Simulation summary

WC predicts that neutral antisite Zn on the Cd sublattice in ordered Cd0.5Zn0.5S (P-4m2, no. 115) (supercell size: 32 atoms, reference: pure elements) (remark: doubtful: it includes the strain energy of another functional's geometry) has a formation energy of -0.26 eV.